Computed values

| formula | symmetry | method | result |
|---|---|---|---|
| monoclinic La$_4$RuCu | C2/c, no. 15 | r2SCAN meta-GGA | number of electrons in occupied 3d states per Cu atom 9.6; copper 3d band centre (filled states only, Fermi level at zero) -3.31 eV |
| Mohr's salt ((NH$_4$)$_2$Fe(SO$_4$)$_2$·6H$_2$O) | - | r²SCAN+U+rVV10 | number of electrons in occupied 3p states per S atom 1.2; band center ε_3p − E$_{VBM}$ of occupied S states -7.90 eV; number of electrons in occupied 2p states per O atom 5.0; band center ε_2p − E$_{VBM}$ of occupied O states -5.18 eV |